DFT results

Q: What does r2SCAN+rVV10 give for the (10-11) surface of EuGe2-type CaSi2 (P-3m1)?
A: The work function is 3.6 eV.

Q: What does DFT-r2SCAN give for a (0001)-oriented hexagonal LiPt surface (P-6m2, hexagonal)?
A: The work function is 2.6 eV.

Task: estimate the DD-r2SCANH with spin-orbit coupling result for tetragonal PbMg15Zn16S32 (I-4m2, tetragonal).
Answer: calculated band gap 3.2 eV

Task: estimate the DFT-r2SCAN result for CuMg31O32 (P4/mmm).
Answer: formation energy -2.9 eV per atom